At the GW (G₀W₀@r2SCAN) level, KNbTe2 [P63/mmc, No. 194] (start: r²SCAN) shows a calculated E_gap of 0.9 eV.
According to r2SCAN meta-GGA, Ni3In2Sn [Pmma, No. 51] has a calculated E_gap of 0.0 eV.